Hf5NiSb3 (P63/mcm): theory against experiment

Lattice constant a. Experiment gives 8.469 Å (Hf5Sn3Cu type). Calculations give 8.531 Å with r2SCAN meta-GGA and 8.564 Å with DFT (PBE).

Lattice constant c. In the lab it is 5.715 Å (Hf5Sn3Cu type). Calculations give 5.699 Å with r2SCAN meta-GGA and 5.735 Å with DFT (PBE).